Calculations on Y2Pd2In (space group P4/mbm) with hybrid DFT (HSE06) yield a density of states N(E) averaged over approximately EF ± 0.2 eV of 0.384 states/eV per atom.
Calculations on LaNiBi2 (space group P4/nmm) with DFT-PBEsol yield a density of states N(E) averaged over approximately EF ± 0.2 eV of 0.688 states/eV per atom.
Calculations on tetragonal Mn2PbAl (space group P4/mmm) with DFT (LDA) yield a density of states N(E) averaged over approximately EF ± 0.2 eV of 0.728 states/eV per atom, a mean Fermi velocity ⟨vF⟩ of 3.472 10⁵ m/s and a degree of spin polarisation around EF of -34.89 %.
With TM, we obtain for orthorhombic MgSc3O (space group Cmcm) a density of states N(E) averaged over approximately EF ± 0.2 eV of 0.749 states/eV per atom.
Calculations on Ir2Ga2Ge (space group P-3m1) with AM05 yield a density of states N(E) averaged over approximately EF ± 0.2 eV of 0.362 states/eV per atom.
Calculations on 1T-PdSe2 (sheared by +1.2% between the [0001] and [1-100] axes) with DFT-PBEsol yield a density of states N(E) averaged over approximately EF ± 0.2 eV of 0.407 states/eV per atom, a mean Fermi velocity ⟨vF⟩ of 5.707 10⁵ m/s, a strain energy per atom of 0.157 meV/atom and a τ_shear of 0.262 GPa.
With DFT (r2SCAN), we obtain for rhombohedral Ni2CuAl4 (space group R3m) a density of states N(E) averaged over approximately EF ± 0.2 eV of 0.422 states/eV per atom.
With DFT (LDA), we obtain for trigonal Ta2N (space group P-31m) a density of states N(E) averaged over approximately EF ± 0.2 eV of 0.346 states/eV per atom.
Calculations on AuSb2 (space group Fm-3m) (on the lattice of AuAl2) with DFT (LDA) yield a density of states N(E) averaged over approximately EF ± 0.2 eV of 0.455 states/eV per atom and a mean Fermi velocity ⟨vF⟩ of 9.610 10⁵ m/s.
Calculations on Fe3Se (space group Cmcm) with hybrid DFT (HSE06) yield a density of states N(E) averaged over approximately EF ± 0.2 eV of 0.273 states/eV per atom, a degree of spin polarisation around EF of -32.23 % and a largest single-site spin moment (m_max) of 3.267 μB.
With DFT-PBEsol, we obtain for hexagonal TaN (space group P-62m) a density of states N(E) averaged over approximately EF ± 0.2 eV of 0.097 states/eV per atom.
With DFT (LDA), we obtain for monoclinic Pt2CuAl (space group P2/m) a density of states N(E) averaged over approximately EF ± 0.2 eV of 0.469 states/eV per atom and a mean Fermi velocity ⟨vF⟩ of 4.892 10⁵ m/s.
With hybrid DFT (HSE06), we obtain for Cd2PbSiAs4 (space group I-42m) a density of states N(E) averaged over approximately EF ± 0.2 eV of 0.075 states/eV per atom.
Calculations on cubic CoNi3Se4 (space group P-43m) with BLYP yield a density of states N(E) averaged over approximately EF ± 0.2 eV of 0.757 states/eV per atom, a degree of spin polarisation around EF of 33.96 % and a largest single-site spin moment (m_max) of 1.037 μB.
With rVV10, we obtain for monoclinic Pt2TaS6 (space group C2/m) a density of states N(E) averaged over approximately EF ± 0.2 eV of 0.589 states/eV per atom.
With DFT-PBEsol, we obtain for tetragonal TiCuSiP (space group P4/nmm) (keeping the ZrCuSiP lattice) a density of states N(E) averaged over approximately EF ± 0.2 eV of 0.275 states/eV per atom.